Calculated properties

* In3Se (space group Imma): r2SCAN+rVV10 wavelength at the reflectance minimum 470 nm, dip reflectance 56 %
* MgAg3Zn2 (space group P4/mmm, tetragonal): DFT (r2SCAN) wavelength at the reflectance minimum 540 nm, dip reflectance 55 %
* NiAu5Zn4 (space group P4/mmm, tetragonal): DFT (r2SCAN) wavelength at the reflectance minimum 440 nm, dip reflectance 55 %
* Sc2MgAg (space group Fm-3m, cubic): DFT (r2SCAN) wavelength at the reflectance minimum 700 nm, dip reflectance 40 %
* Ag4Zn2Ga (space group Cmmm, orthorhombic): DFT (r2SCAN) wavelength at the reflectance minimum 600 nm, dip reflectance 60 %
* Y4AsTe3 (space group I4/mmm, tetragonal): r2SCAN+rVV10 wavelength at the reflectance minimum 600 nm, dip reflectance 12 %
* BaIrPd2Ga4 (space group R-3m, rhombohedral): DFT (r2SCAN) wavelength at the reflectance minimum 430 nm, dip reflectance 29 %
* Mg5Ag6Ge (space group Immm): DFT (r2SCAN) wavelength at the reflectance minimum 520 nm, dip reflectance 69 %
* La2IrSn (space group P21/m, monoclinic): DFT (r2SCAN) wavelength at the reflectance minimum 520 nm, dip reflectance 39 %
* NbPd2Zn (space group P4/mmm): DFT (r2SCAN) wavelength at the reflectance minimum 430 nm, dip reflectance 46 %
* Y4CoAu3 (space group P4/mmm, tetragonal): DFT (r2SCAN) wavelength at the reflectance minimum 480 nm, dip reflectance 34 %
* ScRuRhGa (space group F-43m): DFT (r2SCAN) wavelength at the reflectance minimum 440 nm, dip reflectance 37 %